DFT results

formula  symmetry  system  theory  surface energy per unit area [J m-2]
tetragonal Ag1 Ba1 Cu1 Sb2 (100) surface  P4/nmm  7.1 Å thick film  r2SCAN  0.6
Sr2InNbO6  P21/c  (010) surface, 5.8 Å film  MACE-MPA-0 (machine-learned potential)  0.9
monoclinic As1 Ba1 Pt2 Sb1 (010) surface  P2<sub>1</sub>/m  4.6 Å thick film  r2SCAN  0.6
AgZnGa  P3m1  (11-20) surface, 7.3 Å film  r2SCAN  0.8